Computed values

CrCoCu (Imm2), (100) surface, 6.2 Å film by GGA-PBEsol (remark: doubtful) -> surface energy 2.9 J/m2
orthorhombic ordered Zr0.2Ti0.8N (Immm, no. 71), (001)-oriented surface, 15.1 Å thick by GGA-PBEsol -> surface energy 2.9 J/m2